melt-quenched amorphous (Al2O3)0.449(TiO2)0.551 by r²SCAN with HSE06's shift (remark: a learned potential made the glass) -> calculated optical band gap E_g from the Tauc plot 4.15 eV, refractive index at 633 nm 1.990
amorphous Hf oxynitride with 31% N by r²SCAN+rVV10 (remark: a learned potential made the glass) -> material density 9.885 g/cm^3, Young's modulus E 162 GPa, mean number of nearest neighbours around a cation 6.06, average nearest-neighbor bond length 2.123 Å, formation energy relative to the pure elements -3.06 eV/atom
melt-quenched amorphous As35Te27.3Se37.7 (at.%) by HSE (remark: a learned potential made the glass) -> calculated band gap excluding tail states 1.80 eV
melt-quenched amorphous (ZrO2)0.684(Nb2O5)0.217(La2O3)0.099 by r²SCAN with HSE06's shift (remark: a learned potential made the glass) -> calculated optical band gap E_g from the Tauc plot 4.44 eV, refractive index at 633 nm 2.179
melt-quenched amorphous Hf0.67Al0.28Zr0.05O1.11N0.5 by r²SCAN with HSE06's shift (remark: a learned potential made the glass) -> calculated optical band gap E_g from the Tauc plot 3.95 eV, refractive index at 633 nm 2.211
melt-quenched amorphous Ge17As20Te63 (at.%) by r²SCAN (remark: a learned potential made the glass) -> total dielectric constant (electronic + ionic) 24.8
melt-quenched amorphous (Ta2O5)0.29(TiO2)0.477(HfO2)0.232 by r²SCAN+rVV10 (remark: a learned potential made the glass) -> material density 6.689 g/cm^3, Young's modulus E 98.8 GPa, mean number of nearest neighbours around a cation 5.67, average nearest-neighbor bond length 1.978 Å, formation energy relative to the pure elements -3.23 eV/atom
melt-quenched amorphous Hf0.59La0.41O0.81N0.66 by r²SCAN with HSE06's shift (remark: a learned potential made the glass) -> calculated optical band gap E_g from the Tauc plot 3.26 eV, refractive index at 633 nm 2.373
melt-quenched amorphous Ge29Se46S25 (at.%) by r²SCAN+rVV10 (remark: a learned potential made the glass) -> material density 3.598 g/cm^3, Young's modulus E 14.7 GPa, average coordination number 2.58, average nearest-neighbor bond length 2.320 Å, formation energy relative to the pure elements -0.201 eV/atom
melt-quenched amorphous (ZnO)0.876(Al2O3)0.124 by r²SCAN with HSE06's shift (remark: a learned potential made the glass) -> refractive index at 633 nm 1.917
melt-quenched amorphous (Al2O3)0.522(Y2O3)0.248(ZrO2)0.23 by r²SCAN with HSE06's shift (remark: a learned potential made the glass) -> calculated optical band gap E_g from the Tauc plot 5.61 eV, refractive index at 633 nm 1.836
melt-quenched amorphous (SnO2)0.6(HfO2)0.289(Ga2O3)0.111 by r²SCAN+rVV10 (remark: a learned potential made the glass) -> material density 7.090 g/cm^3, Young's modulus E 124 GPa, mean number of nearest neighbours around a cation 5.77, average nearest-neighbor bond length 2.051 Å, formation energy relative to the pure elements -2.30 eV/atom
amorphous As21Ge21Se49Te9 by r²SCAN with HSE06's shift (remark: a learned potential made the glass; this method failed a lab check: Tauc gap, between like materials) -> calculated optical band gap E_g from the Tauc plot 1.42 eV
amorphous As11Se75Te14 by r²SCAN with HSE06's shift (remark: a learned potential made the glass) -> refractive index at 1550 nm 3.146
amorphous Nb67Si23Ge10 oxide by r²SCAN with HSE06's shift (remark: a learned potential made the glass) -> calculated optical band gap E_g from the Tauc plot 4.42 eV, refractive index at 633 nm 1.892
amorphous As30Ge9Se61 by r²SCAN with HSE06's shift (remark: a learned potential made the glass; this method failed a lab check: Tauc gap, between like materials) -> calculated optical band gap E_g from the Tauc plot 1.52 eV
amorphous Hf59Si23Y18 oxide by r²SCAN with HSE06's shift (remark: a learned potential made the glass) -> calculated optical band gap E_g from the Tauc plot 5.74 eV, refractive index at 633 nm 1.931
a-Fe72B18C10 (at.%) by r²SCAN (remark: a learned potential made the glass) -> material density 7.231 g/cm^3, average coordination number 11.7, average nearest-neighbor bond length 2.419 Å, formation energy relative to the pure elements 0.0906 eV/atom
amorphous Ta64Lu36 oxide by r²SCAN (remark: a learned potential made the glass) -> total dielectric constant (electronic + ionic) 15.2
a-W72Ni13B15 (at.%) by r²SCAN (remark: a learned potential made the glass) -> material density 16.78 g/cm^3, average coordination number 12.2, average nearest-neighbor bond length 2.718 Å, formation energy relative to the pure elements 0.199 eV/atom
melt-quenched amorphous Si0.87Al0.13O0.91N0.68 by r²SCAN with HSE06's shift (remark: a learned potential made the glass) -> calculated optical band gap E_g from the Tauc plot 5.50 eV, refractive index at 633 nm 1.740
melt-quenched amorphous (ZnO)0.623(Al2O3)0.15(GeO2)0.18(In2O3)0.048 by r²SCAN with HSE06's shift (remark: a learned potential made the glass) -> refractive index at 633 nm 1.856
melt-quenched amorphous (Ta2O5)0.29(ZrO2)0.465(TiO2)0.245 by r²SCAN+rVV10 (remark: a learned potential made the glass) -> material density 6.421 g/cm^3, Young's modulus E 111 GPa, mean number of nearest neighbours around a cation 6.09, average nearest-neighbor bond length 2.034 Å, formation energy relative to the pure elements -3.29 eV/atom
amorphous Si26.9Ca9.2B2.3O51.7N9.9 by r²SCAN (remark: a learned potential made the glass) -> total dielectric constant (electronic + ionic) 6.59
melt-quenched amorphous (MgO)0.5(SiO2)0.413(Sc2O3)0.087 by r²SCAN (remark: a learned potential made the glass) -> calculated E_g (with band tails) 4.40 eV
amorphous As13Te63Se24 by r²SCAN with HSE06's shift (remark: a learned potential made the glass) -> refractive index at 1550 nm 4.372
melt-quenched amorphous Ge23S77 (at.%) by r²SCAN+D3 (remark: a learned potential made the glass) -> energy of formation (E_form) -0.170 eV/atom
melt-quenched amorphous Ge31Se36S33 (at.%) by r²SCAN+rVV10 (remark: a learned potential made the glass) -> material density 3.421 g/cm^3, Young's modulus E 13.8 GPa, average coordination number 2.62, average nearest-neighbor bond length 2.305 Å, formation energy relative to the pure elements -0.226 eV/atom
melt-quenched amorphous (SnO2)0.461(In2O3)0.212(SiO2)0.327 by r²SCAN+rVV10 (remark: a learned potential made the glass) -> material density 5.572 g/cm^3, Young's modulus E 104 GPa, mean number of nearest neighbours around a cation 5.23, average nearest-neighbor bond length 2.006 Å, formation energy relative to the pure elements -2.08 eV/atom
amorphous Ti72Ta21Lu7 oxide by r²SCAN (remark: a learned potential made the glass) -> total dielectric constant (electronic + ionic) 25.8
amorphous Si78B10Al7Ti5 oxide by r²SCAN+rVV10 (remark: a learned potential made the glass) -> material density 2.320 g/cm^3, Young's modulus E 67.9 GPa, mean number of nearest neighbours around a cation 3.94, average nearest-neighbor bond length 1.624 Å, formation energy relative to the pure elements -2.94 eV/atom
melt-quenched amorphous (SiO2)0.509(Al2O3)0.139(ZrO2)0.279(B2O3)0.073 by r²SCAN with HSE06's shift (remark: a learned potential made the glass) -> calculated optical band gap E_g from the Tauc plot 5.62 eV, refractive index at 633 nm 1.648